First-principles data

DFT-r2SCAN gives Cu1 O2 Y2 (I4/mmm) (substrate: SrTiO3(001)) a strain at the best simple match to SrTiO3(001) of 1.1 %, a strain at the best match to SrTiO3(001) that keeps its symmetry of 1.1 %, a strain at the best simple match to SrTiO3(001) that keeps its symmetry of 1.1 % and a smallest cell that fits SrTiO3(001) within 2% of 15 Å².